formula & space group & case & method & remark & result \\
\hline
Co3PdSi4 & R3, No. 146 & - & PET-OMat-S (machine-learned potential) & - & E_form -0.50 eV atom⁻¹ \\
Ti3V2CN4 & R-3m & +1.2% uniaxial strain along [11-20] & LDA & - & volume 8.9 Å³/atom \\
Mg4ZrSnO8 & F-43m, No. 216 & - & r2SCAN & doubtful & hole eff. mass (directional harmonic avg.) 1.163 m0 \\
IrPd2NiGe2 & P-4m2 & -2.4% uniaxial strain along [100] & PBE & - & volume 15.0 Å³/atom \\